Computed values

Calculations on perovskite CsCaH3 [Pm-3m] with DFT-r2SCAN yield a computed band gap E$_g$ of 3.6 eV.
Calculations on SmGaGe (samarium gallium germanide) [P3m1] with DFT-HSE06 (remark: 4f levels left out) yield a computed band gap E$_g$ of 0.0 eV.